Calculated properties

According to rev-vdW-DF2, the band of the Si-O stretch of OH bonded to Si (mixed with the motion of the slab's own bonds; the lower in wavenumber of 2 such; one mode per cell) at the reacting site after the step O-H* + O-HfI3* → (O)2HfI2* + HI (earlier: HfI4 binds at O-H and loses I as HI) on amorphous SiO2 with 4.1 OH/nm² (1.5 nm² cell) (remark: not checked against measurements; one small patch, and a learned potential made the glass; the product may have lower forms) has an infrared intensity (per cell, field normal to the surface) of 0.1 km/mol.